Simulation summary

With DFT-r2SCAN, we obtain for orthorhombic LiHf(CO₃)(PO₄) (space group Pmn2₁) a quadrupole coupling size (Hf) of 671 MHz, a highest NQR line (Hf) of 143 MHz, a field gradient Vzz (C) of 2.80 ×10²¹ V/m², a field gradient's asymmetry (C) of 0.56, a field gradient Vzz (P) of -1.52 ×10²¹ V/m² and a field gradient's asymmetry (P) of 0.62.
With r2SCAN+U, we obtain for monoclinic VAsO₂ (space group C2/m) a quadrupole coupling size (As) of 211 MHz, a highest NQR line (As) of 105 MHz, a field gradient Vzz (O) of 4.89 ×10²¹ V/m², a field gradient's asymmetry (O) of 0.20, a quadrupole coupling size (O) of 3.03 MHz and a highest NQR line (O) of 0.902 MHz.
With DFT-r2SCAN, we obtain for tetragonal LiEu(SO₄)₂ (space group P4̄n2) a quadrupole coupling size (S) of 3.30 MHz and a highest NQR line (S) of 1.68 MHz.
Calculations on cubic MnTa₄Se₈ (space group F4̄3m) with DFT-r2SCAN yield a quadrupole coupling size (Ta) of 173 MHz and a highest NQR line (Ta) of 37.1 MHz.
With DFT-r2SCAN, we obtain for tetragonal Pt₇InGe₂Bi₂ (space group I4/mmm) a quadrupole coupling size (Ge) of 42.9 MHz, a highest NQR line (Ge) of 7.15 MHz, a field gradient Vzz (Bi) of -10.1 ×10²¹ V/m², a field gradient's asymmetry (Bi) of 0.00, a quadrupole coupling size (Bi) of 103 MHz and a highest NQR line (Bi) of 17.2 MHz.
Calculations on Cs3Eu4Cl12 (space group Im-3) with r2SCAN+rVV10 yield a quadrupole coupling size (Eu) of 92.3 MHz, a highest NQR line (Eu) of 27.7 MHz, a field gradient Vzz (Cl) of 3.36 ×10²¹ V/m², a field gradient's asymmetry (Cl) of 0.20, a quadrupole coupling size (Cl) of 6.63 MHz and a highest NQR line (Cl) of 3.34 MHz.
With DFT-r2SCAN, we obtain for TiFe6Ga (space group Cmmm) a quadrupole coupling size (Ga) of 5.25 MHz and a highest NQR line (Ga) of 2.66 MHz.
With DFT-r2SCAN, we obtain for TiMnCu4In2 (space group P4/mmm) a quadrupole coupling size (Mn) of 2.81 MHz, a highest NQR line (Mn) of 0.844 MHz, a field gradient Vzz (Cu) of 0.18 ×10²¹ V/m², a field gradient's asymmetry (Cu) of 0.79, a quadrupole coupling size (Cu) of 0.979 MHz and a highest NQR line (Cu) of 0.538 MHz.
With DFT-r2SCAN, we obtain for monoclinic Na₂PSeS₂ (space group C2/m) a quadrupole coupling size (S) of 32.7 MHz and a highest NQR line (S) of 16.4 MHz.
With DFT-r2SCAN, we obtain for monoclinic Ta₂Mo₂C₃ (space group C2/m) a quadrupole coupling size (Mo) of 1.72 MHz and a highest NQR line (Mo) of 0.497 MHz.
Calculations on trigonal NaSrTmCl₆ (space group P3̄1c) with r2SCAN+rVV10 yield a quadrupole coupling size (Sr) of 23.0 MHz, a highest NQR line (Sr) of 3.84 MHz, a field gradient Vzz (Cl) of -4.43 ×10²¹ V/m², a field gradient's asymmetry (Cl) of 0.71, a quadrupole coupling size (Cl) of 8.76 MHz and a highest NQR line (Cl) of 4.73 MHz.
Calculations on hexagonal ordered Ba₀.₅Sr₀.₅Ga₂ (space group P6/mmm) with DFT-r2SCAN yield a quadrupole coupling size (Sr) of 6.54 MHz, a highest NQR line (Sr) of 1.09 MHz, a field gradient Vzz (Ga) of 3.62 ×10²¹ V/m², a field gradient's asymmetry (Ga) of 0.00, a quadrupole coupling size (Ga) of 15.0 MHz and a highest NQR line (Ga) of 7.49 MHz.
Calculations on NH6AsO4 (space group I-42d) with DFT-r2SCAN yield a quadrupole coupling size (As) of 13.2 MHz, a highest NQR line (As) of 6.61 MHz, a field gradient Vzz (O) of 12.6 ×10²¹ V/m², a field gradient's asymmetry (O) of 0.50, a quadrupole coupling size (O) of 7.78 MHz and a highest NQR line (O) of 2.23 MHz.
With DFT-r2SCAN, we obtain for hexagonal HfZrCTe (space group P6₃mc) a quadrupole coupling size (Zr) of 12.8 MHz, a highest NQR line (Zr) of 3.84 MHz, a field gradient Vzz (C) of 0.13 ×10²¹ V/m², a field gradient's asymmetry (C) of 0.00, a field gradient Vzz (Te) of 11.8 ×10²¹ V/m² and a field gradient's asymmetry (Te) of 0.00.
With DFT-r2SCAN, we obtain for tetragonal CaMnAgP (space group P4/nmm) a quadrupole coupling size (Mn) of 11.1 MHz, a highest NQR line (Mn) of 3.34 MHz, a field gradient Vzz (Ag) of 14.0 ×10²¹ V/m², a field gradient's asymmetry (Ag) of 0.00, a field gradient Vzz (P) of -0.35 ×10²¹ V/m² and a field gradient's asymmetry (P) of 0.00.
With r2SCAN+rVV10, we obtain for orthorhombic ordered K₀.₅Li₀.₅AgCl₂ (space group I222) a quadrupole coupling size (Cl) of 17.3 MHz and a highest NQR line (Cl) of 8.74 MHz.